When a free pair of neutral sulfur and mercury atoms (lowest-lying state found, central collision (b = 0), energy in the centre-of-mass frame) is calculated with scalar-relativistic CCSD(T) (remark: not checked against measurements), the classical turning point at 1 eV is 1.919 Å, the classical turning point at 3 eV is 1.787 Å, the classical turning point at 10 eV is 1.580 Å, the classical turning point at 30 eV is 1.348 Å, the classical turning point at 100 eV is 1.075 Å and the classical turning point at 300 eV is 0.843 Å.

We ran r2SCAN+rVV10//rev-vdW-DF2 on TiCpCl3 adsorbed on Al-terminated γ-TiAl(110) (remark: the same calculation in rev-vdW-DF2 missed its lab check on binding energies; the energy of spin polarization is rev-vdW-DF2's; the slab's lower magnetic state isn't used) and found that its harmonic Gibbs free energy of adsorption at 10 Pa and 200 °C is 0.38 eV, its harmonic Gibbs free energy of adsorption at 10 Pa and 300 °C is 0.64 eV and its harmonic Gibbs free energy of adsorption at 10 Pa and 400 °C is 0.89 eV.

We ran DFT (r2SCAN) on Cu migration by the vacancy mechanism in WSi2 (I4/mmm) (on W's site, paired with a vacancy of W) and found that its magnetic moment of Cu at the transition state is 0.0 μ_B, its relaxation volume at the saddle point is 8.6 Å^3, its d_min(Cu-Si) at the TS is 2.37 Å and its d_min(Cu-W) at the TS is 2.86 Å.

We ran a collision-limit estimate on r2SCAN-D4//PBE0-D3(BJ) on the gas-phase reaction SnCl2(NHMe2) → SnCl2 + HNMe2 (remark: not checked against measurements) and found that its upper limit of log10 k∞ (k∞ in s⁻¹) at 200 °C is 6.0, its upper limit of log10 k∞ (k∞ in s⁻¹) at 300 °C is 8.1 and its upper limit of log10 k∞ (k∞ in s⁻¹) at 400 °C is 9.7.

When an atomic H adlayer on N-terminated ε-TaN(10-11) (slab cell with a surface area of 1.12 nm²) is calculated with r2SCAN+rVV10//rev-vdW-DF2 (remark: not checked against measurements), the mean formation energy per adsorbate at 23.2 per nm², against H2(g) is -0.42 eV.

We ran HSE06 ΔSCF on r2SCAN geometries on a Ga atom (neighbours O at 1.80, 1.84, 1.85 and 1.89 Å; nearest metal Ga at 3.01 Å) in amorphous ternary oxide containing gallium and zinc in a mole ratio of 5 to 1 (defect-free, melt-quenched sample 2) (remark: not checked against measurements; a learned potential made the glass) and found that its Ga 2p core-level binding energy shift relative to the Ga average in the defect-free film is -0.03 eV.

We ran ωB97M-V//ωB97X-D3(BJ) on gaseous CF3CH2OH (name: 2,2,2-trifluoroethanol) (remark: the ion is at best metastable) and found that its O-centred 2p character of the orbital holding the additional electron in the fragmented anion is 36 %, its C-centred 2p character of the orbital holding the additional electron in the fragmented anion is 33 %, its H-centred 1s character of the orbital holding the additional electron in the fragmented anion is 14 %, its F-centred 2p character of the orbital holding the additional electron in the fragmented anion is 12 % and its RMS radius of the excess-electron orbital in the fragmented anion is 1.8 Å.

When the reaction O-H* + GaCl3 → O-GaCl2* + HCl on amorphous Al2O3 with 7.2×10¹⁴ OH/cm² (in-plane cell area 1.11 nm²) is calculated with rev-vdW-DF2//r2SCAN+rVV10 (remark: r2SCAN+rVV10 missed its lab check on barriers; one patch of a glass that a learned potential made; other bonds change too; the saddle covers only part of the step; the slab has a lower form), the transition-state energy relative to the separated reactants is -0.66 eV.

When Se vacancy filled by O2 in a freestanding 2H-MoSe2 monolayer is calculated with r2SCAN+rVV10 (remark: such values missed their lab check), the charge-state transition level (+1/0) referenced to the VBM is -0.30 eV, the charge-state transition level (+1/0) under the CBM is 1.87 eV, the vacuum-aligned ε(+1/0) is -5.88 eV, the charge-state transition level (0/-1) referenced to the VBM is 1.78 eV, the charge-state transition level (0/-1) under the CBM is -0.21 eV and the vacuum-aligned ε(0/-1) is -3.80 eV.

We ran rev-vdW-DF2//r2SCAN+rVV10 on the reaction O-AlMe2* + O → O-AlMe(CH2)* + OH (hydrogen abstraction by a radical; following O-H* + AlMe3 → O-AlMe2* + CH4; the grafted Al is bonded to one O and one OH of the surface) on α-cristobalite SiO2(101) with 4.9 single Si-OH groups per nm² (in-plane supercell area 1.63 nm²) (remark: not checked against measurements; its electronic state is in doubt) and found that its energy of the adsorbed products relative to the separated reactants, before desorption is -0.93 eV and its E_des of the gaseous product is 0.65 eV.

We ran RPBE-D3//r2SCAN+rVV10 on SiMe3(NMe2) adsorbed on Ge(100)-(2×1), with one OH and one H on each dimer, and every OH on the same side of the row (coverage 0.78 per nm², intact) (remark: not checked against measurements) and found that its binding energy to the surface (negative if bound) is -0.77 eV.

When the F-loss channel forming GeH3⁻ in DEA to gaseous GeH3F is calculated with CCSD(T)//ωB97X-D3(BJ) (remark: not checked against measurements), the thermochemical threshold at 0 K is 3.77 eV.

We ran rev-vdW-DF2 on RuHOF3 on the (0001) surface of ruthenium and found that its d(Ru–O) in the adsorbate is 2.06 Å.

When HCl on CO/Rh(111) at a precoverage of 7.9 CO/nm² (slab cell with a surface area of 1.01 nm²) is calculated with rev-vdW-DF2 (remark: this method missed its lab check on clean surfaces), the ΔE_ads (negative for stable adsorption) is -0.25 eV and the E_ads − E_ads(clean surface), positive if weaker is 0.07 eV.

We ran r2SCAN+rVV10 on a (001) superlattice of rock-salt MgO and BeO (2 and 1 cation planes in turn, stress-free, space group Cc, pseudocubic axes a ≤ b) (remark: not checked against measurements; the rock-salt cell is probably only metastable; functionals give different forms of the rock-salt cell; functionals give different space groups) and found that its site-averaged Mg polar displacement δ_a is 0.000 Å, its average b-axis polar displacement of magnesium atoms is 0.091 Å, its polar displacement parallel to c averaged over magnesium sites is 0.138 Å and its point-charge polarization with formal ionic charges is 55.1 μC/cm².

We ran ωB97M-V//ωB97X-D3(BJ) on the gas-phase dissociative electron attachment e⁻ + cyclohexene → C6H9⁻ (SMILES [CH]1C=CCCC1) + H (remark: not checked against measurements) and found that its thermochemical threshold at 0 K is 3.33 eV.

We ran r2SCAN+rVV10 on MeSH adsorbed on bare C54-TiSi2(001) (molecular adsorbate, areal density 0.64 nm⁻²) (remark: the thin slab distorts; the surface is metastable, as it has a lower form) and found that its surface distortion energy is 0.03 eV, its deformation energy of the adsorbate is 0.01 eV, its ΔE_int of the deformed adsorbate and slab is -1.21 eV, its E_ads,nl (nonlocal dispersion part of the adsorption energy) is -0.24 eV, its change in zero-point energy upon adsorption is 0.04 eV and its top harmonic vibrational wavenumber of the adsorbate is 3140 cm-1.

We ran PBEsol on HSE06 geometries on interstitial H next to interstitial H in 4H-SiC (P63mc) (4H polytype, charge -1, spin 1/2, about C1 symmetry, nucleus: Si with 4 C at 1.89 to 1.90 Å and 1 H at 1.90 Å, 1.9 Å from the atom with the most spin) (remark: this charge is never the stable one) and found that its site spin magnetisation (Voronoi-cell integration) is 0.021 electrons.

We ran PBE0-D3(BJ) on the gas-phase reaction Si(NMe2)3(Me-amd) → Si(NMe2)2(Me-amd) + NMe2 (Me-amd: N,N'-dimethylacetamidinato) (remark: not checked against measurements) and found that its bond dissociation enthalpy at 298 K is 335.9 kJ/mol and its entropy of reaction at 298 K and 1 bar is 210 J/(mol K).

We ran RPBE on r2SCAN+rVV10 geometries on Sb adatom on a free-standing 1T-SnS2 monolayer containing a single top-layer S vacancy (remark: the same calculation in r2SCAN+rVV10 missed its lab check) and found that its binding energy at the most stable site, relative to the free atom (positive = bound) is 1.52 eV, its energy at the top of the pass-through barrier, relative to the atom far from the sheet is 0.52 eV, its energy of the most strongly bound site measured from the adatom state on the pristine sheet is -1.06 eV and its E_TS for penetration vs. adatom on the pristine sheet is 0.98 eV.

We ran DFT (r2SCAN) on an O atom (bonded to 1 In, 1 Ga and 1 Zn; to 3 In without the defect; 3.93 Å from the defect) at interstitial H (charge -1; as a hydroxyl; nearest metals Zn at 2.2 Å, In at 2.5 Å, In at 2.7 Å, Ga at 3.3 Å and Ga at 3.3 Å) in amorphous 3:1:2 indium-gallium-zinc oxide (remark: not checked against measurements; a learned potential made the glass; the structure isn't a minimum in HSE06; it may ionize in a larger cell; metals trap two of the electrons, and in HSE06 such forms are almost never as stable as charge +1; includes a lasting rearrangement of the glass; without the cell's charged background, about 0.2 eV higher per unit of positive charge; with the core hole its sign may differ) and found that its O 1s XPS binding energy shift (initial-state approximation) referenced to the mean of all O sites in the defect-free film is -0.09 eV and its initial-state O 1s core-level binding energy shift relative to the same atom in the defect-free structure is 0.76 eV.

We ran transition-state theory on r2SCAN+rVV10 on pyridine adsorbed on AlN(0001) with 0.75 ML NH2 + 0.25 ML NH3 on the surface Al atoms (in-plane cell area 1.00 nm²) (remark: not checked against measurements; the polar slab has an unscreened field) and found that its E_a(molecular desorption, 250 °C) in the Arrhenius rate law is 0.42 eV, its log10 of the desorption prefactor of the molecularly adsorbed species in s⁻¹ at 250 °C is 15.8, its log10 of the rate constant for non-dissociative desorption in s⁻¹ at 150 °C is 10.8, its log10 of the rate constant for non-dissociative desorption in s⁻¹ at 250 °C is 11.8, its log10 of the rate constant for non-dissociative desorption in s⁻¹ at 350 °C is 12.4 and its log10 of the rate constant for non-dissociative desorption in s⁻¹ at 450 °C is 12.9.

When wurtzite GaN with Mg on 8.33% of the cation sites and Zr on 8.33% of the cation sites (stress-free, one quasi-random Ga40Mg4Zr4N48 cell, single domain) is calculated with DFT-LDA (remark: not checked against measurements), the elastic modulus C11 is 321 GPa, the elastic modulus C12 is 138 GPa, the elastic modulus C13 is 110 GPa, the elastic modulus C33 is 324 GPa and the elastic modulus C44 is 83 GPa.

We ran HSE06-D3(BJ)//r2SCAN+rVV10 on the reaction PH3(g) + H* → PH2* + H2(g) (exchange with a surface group; the two bonds swap partners) at a surface Si atom on H-terminated Si(001)-(2×1) with one subsurface Ge atom directly below the reaction site (in-plane supercell area 2.36 nm²) (remark: not checked against measurements) and found that its binding energy before reaction (negative if bound) is -0.31 eV, its energy of reaction between isolated reactants and isolated products is -0.35 eV, its energy of the adsorbed products relative to the separated reactants, before desorption is -0.41 eV and its E_des of the gaseous product is 0.06 eV.

We ran r2SCAN+rVV10//PBE0-D3(BJ) on the gas-phase reaction Ru(EtCp)(dmpd) → Ru(dmpd) + EtCp (dmpd: 2,4-dimethylpentadienyl) (remark: not checked against measurements) and found that its enthalpy change for the reaction at 298 K is 498.7 kJ/mol.

We ran ωB97M-V/SMD//B3LYP-D4 on the second transition state of H2SO4-aided water attack on the silicon nitride model cluster Si(OH)3-NH2 in aqueous solution (Si–N cleavage pathway) (3 further explicit waters, etchant at 1 mol/L, its parts already together, associative path; at this point: H transfer) and found that its Si–N(leaving group) Wiberg bond index is 0.44, its net atomic charge of the silicon centre from intrinsic atomic orbitals is 1.88 e and its charge of the departing N atom in the intrinsic atomic orbital basis is -0.77 e.

When the aqueous cleavage of the Si-F bond of Si(OSiH3)3-F (a cluster model of fluorinated SiO2) by water (helped by NH4⁺) (associative attack at 1 molar etchant, with 3 more water molecules included explicitly) is calculated with LC-ωPBE-D3(BJ)/SMD//B3LYP-D4 (remark: this method missed its lab check; in ωB97M-V/SMD it lies below a neighboring minimum, so is no barrier from that side), the ΔG of TS2 vs. separated reactants (H transfer, 25 °C) is 54.3 kJ/mol.

We ran HSE06 on r2SCAN geometries on an O atom (bonded to 2 In and 1 Ga; 3.68 Å from the defect) at an O vacancy (charge +2; the missing O was bonded to 1 In and 2 Ga; nearest metals In at 2.0 Å, Ga at 2.7 Å, Ga at 3.0 Å, Ga at 3.2 Å and Ga at 3.7 Å) in low-density a-InGaZnO4 (ρ = 4.75 g/cm³) (remark: such values missed their lab check; a learned potential made the glass; includes a lasting rearrangement of the glass) and found that its ¹⁷O C_Q is 3.94 MHz.

We ran PBE0-D3(BJ) on the gas-phase reaction Sn(NMe2)4 + HF → SnF(NMe2)3 + HNMe2 (remark: not checked against measurements; the reactants first form a complex; the barrier from the reactants' complex may be much higher) and found that its enthalpy of activation, ΔH‡, at T = 298 K for a single step, with separated reactants as the zero of enthalpy is -59.1 kJ/mol and its activation entropy at 298 K and 1 bar for a single step, relative to separated reactants is -138 J/(mol K).

We ran HSE06 on r2SCAN geometries on an In atom (with a share of the trapped electrons; neighbours O at 2.08, 2.11, 2.29 and 2.32 Å; nearest metal In at 2.84 Å; 2.73 Å from the defect) at interstitial H (charge -1; as a hydroxyl; nearest metals In at 2.6 Å, In at 2.6 Å, In at 2.7 Å, Ga at 2.8 Å and Ga at 2.9 Å) in amorphous ternary oxide containing indium and gallium in a mole ratio of 3 to 1 (remark: such values missed their lab check, which had only other elements; a learned potential made the glass; it may ionize in a larger cell; metals trap two of the electrons, and in HSE06 such forms are almost never as stable as charge +1) and found that its indium-115 quadrupolar coupling C_Q is 300 MHz and its asymmetry parameter η of the electric field gradient tensor is 0.64.

We ran detailed balance with unit sticking on r2SCAN+rVV10//rev-vdW-DF2 on SiF4 on the (211) surface of iridium (remark: the same calculation in rev-vdW-DF2 missed its lab check on binding energies) and found that its log10 k_des(200 °C) in s⁻¹ is 11.3, its log10 k_des(300 °C) in s⁻¹ is 11.8 and its log10 k_des(400 °C) in s⁻¹ is 12.1.

When Na_Hf in m-HfO2 (spin magnetic moments of 0 and 1 μB in charge states -1 and -2, respectively) is calculated with DD-r2SCAN (remark: one charge is never the lowest (negative U)), the charge-state transition level (-1/-2) referenced to the VBM is 1.90 eV and the charge-state transition level (-1/-2) under the CBM is 4.68 eV.